formula; theory; remark; reaction free energy ΔG(T = 200 °C, pi = 1 bar for each gas) [eV]; reaction free energy ΔG(T = 300 °C, pi = 1 bar for each gas) [eV]; reaction free energy ΔG(T = 400 °C, pi = 1 bar for each gas) [eV]
reaction 1/2 [RuF5]2(g) + 5/2 N2H4(g) → Ru(s) + 5/2 NHNH(g) + 5 HF(g); RPBE//rev-vdW-DF2; this method missed its lab check, putting depositions too far uphill; -3.92; -4.55; -5.19